DFT results

| Compound | Symmetry | experimental value | Method | E$_f$ [eV/atom] |
|---|---|---|---|---|
| sodium metaphosphate (NaPO$_3$) | #88 | NaPO3 (phase not stated): formation enthalpy = -288.6 kcal/mol (298 K) | r2SCAN | -2.4 |
| beryllium orthosilicate (Be$_2$SiO$_4$) | #122 | Be2SiO4 (phenacite, R-3): formation enthalpy = -2149.3 kJ/mol, or -3.1823 eV/atom (298 K) | r2SCAN | -2.9 |
| Sr$_2$Ba$_2$NaSiS$_4$ | #111 | - | r2SCAN | -1.9 |
| GaNi$_6$Ge$_2$Sb | #156 | - | r2SCAN | -0.3 |
| GaP$_2$O$_2$N$_3$ | #55 | - | r2SCAN | -1.1 |
| ZnAg$_{15}$SiP$_{15}$N$_{32}$ | #82 | - | r2SCANh | -0.2 |
| CoCa$_3$LiO$_6$ | #167 | - | r2SCAN | -2.4 |
| TiLu$_2$O$_5$ | #63 | - | r2SCAN | -3.6 |